Computed values

monoclinic Sr2ZnGa3 (Cm)
functional: PBEsol
mean distance from the Ga site to its first shell of neighbours: 2.912 Å